Formula & Case & Theory & Remark & Reaction enthalpy at 298 K [kJ/mol] \\
\hline
gas-phase reaction MoOCl4 → MoCl4 + O & - & r2SCAN+rVV10//PBE0-D3(BJ) & not checked against measurements & 491.7 \\
the gas-phase reaction Mg(iPr-amd)2 + NH3 → Mg(NH2)(iPr-amd) + HiPr-amd & iPr-amd: N,N'-diisopropylacetamidinato & r2SCAN-D4//PBE0-D3(BJ) & not checked against measurements & 119.9 \\